compound & space group & method & result \\
\hline
RuCa$_{3}$O$_{6}$ & R-3, #148 & r²SCAN & plasma frequency 0.79 eV; rms Fermi velocity 0.86 ×10⁵ m/s; resistivity times mean free path 72.5 ×10⁻¹⁶ Ω m²; lowest plasma frequency 0.58 eV; highest plasma frequency 0.88 eV; resistivity times mean free path along best axis 61.0 ×10⁻¹⁶ Ω m² \\
Ga$_{3}$Zn$_{4}$PdLa$_{2}$ & P-4m2, #115 & r²SCAN & colour CIELAB (L*) 81; colour CIELAB (a*) -1; colour CIELAB (b*) 5; colour CIELAB (C*) 6 \\
AuBaSF & Cmme, #67 & HSE06 & calculated least direct gap 2.37 eV; calculated band gap with spin-orbit coupling 2.17 eV; calculated least direct gap with spin-orbit coupling 2.19 eV \\
CoFeZr & Imma, #74 & r²SCAN & wavelength (dip in reflectance) 410 nm; reflectance (dip in reflectance) 54 % \\
Ir$_{4}$Ce$_{2}$LiSi$_{3}$ & P-4m2, #115 & r²SCAN & net moment 0.19 μB per atom \\
TiZrEuSrO$_{6}$ & F-43m, #216 & r²SCAN & states at the Fermi level 0.075 per eV per atom \\
Ti$_{9}$La$_{4}$Si$_{4}$O$_{30}$ & C2/m, #12 & r2SCAN+U & mean Bader basin volume (La) 17.8 Å³; mean Bader basin volume (Ti) 7.4 Å³; mean Bader basin volume (Si) 2.7 Å³; mean Bader basin volume (O) 13.5 Å³ \\
InZn$_{2}$La$_{3}$ & P4/mmm, #123 & r²SCAN & permittivity at 633 nm (ε1) -2.6; permittivity at 633 nm (ε2) 22 \\
Ga$_{5}$Mg$_{7}$ & C2/m, #12 & r²SCAN & resistivity times mean free path along worst axis 13.6 ×10⁻¹⁶ Ω m² \\
Ba$_{8}$As$_{5}$I & I-4, #82 & HSE06 & calculated band gap 1.67 eV \\
Co2TbSi2 & I4/mmm & r²SCAN & mean Bader charge (Tb) 1.60 e; mean Bader charge (Co) -0.63 e; mean Bader charge (Si) -0.17 e \\
ZnAgCa$_{2}$N & P2$_{1}$/m, #11 & r²SCAN & unscreened plasma energy of free electrons 3.33 eV; least unscreened plasma energy over polarisations 1.79 eV; lowest plasmon 9.50 eV; sunlight absorbed by an opaque piece 50 %; daylight through a 10 nm film 44 %; width of hyperbolic range 0.38 eV \\
PtSc$_{2}$ & Pnma, #62 & r²SCAN & electrons per atom (filled shells, Sc 3d) 1.8; band centre from the Fermi level (filled shells, Sc 3d) -1.87 eV; electrons per atom (filled shells, Pt 5d) 9.0; band centre from the Fermi level (filled shells, Pt 5d) -3.80 eV \\
Cu2GaF6 & Pnnm & r²SCAN & net moment 0.11 μB per atom \\
Au$_{2}$Cu$_{9}$Pd & P4/mmm, #123 & r²SCAN & states at Fermi level with spin-orbit coupling 0.22 per eV per atom \\
In$_{2}$Au$_{2}$Pd$_{2}$ZrHf & P-4m2, #115 & r²SCAN & resistivity times mean free path along worst axis 13.9 ×10⁻¹⁶ Ω m² \\
GaCu$_{2}$NiLa & Imm2, #44 & r²SCAN & plasma frequency 5.04 eV; rms Fermi velocity 5.72 ×10⁵ m/s; resistivity times mean free path 11.5 ×10⁻¹⁶ Ω m²; lowest plasma frequency 3.19 eV; highest plasma frequency 5.82 eV; resistivity times mean free path along best axis 8.74 ×10⁻¹⁶ Ω m² \\
C$_{16}$H$_{24}$Br$_{2}$O$_{8}$ & P-1, #2 & HSE06 & calculated band gap 4.16 eV \\
Na3Ba2SrBiSb2 & Amm2 & HSE06 & calculated band gap 1.35 eV \\
AgCoBaP & P4/nmm, #129 & r²SCAN & net moment 0.00 μB per atom \\
RuCoBiSrO$_{6}$ & Pc, #7 & r2SCAN+U shifted to the HSE06 gap & calculated onset above band gap 0.21 eV; onset of direct absorption at 10 per μm 2.34 eV; direct absorption at 589 nm 0.91 per μm; efficiency of an ideal solar cell 0.5 μm thick by direct absorption 18.6 % \\
Bi$_{2}$NdLi$_{3}$S$_{6}$ & C2/m, #12 & r²SCAN & electron density of states mass 1.2 m_e; effective density of conduction states at 300 K 3.2e+19 per cm³; distance to the next conduction band 0.50 eV; hole mass 0.53 m_e; hole density of states mass 0.72 m_e; effective density of valence states at 300 K 1.5e+19 per cm³ \\
CrY$_{6}$O$_{12}$ & R-3, #148 & HSE06 & calculated least direct gap 1.93 eV; calculated band gap with spin-orbit coupling 1.85 eV \\
Ta$_{3}$SBr$_{4}$Cl$_{3}$ & P3m1, #156 & r2SCAN+rVV10 & calculated band gap 1.10 eV \\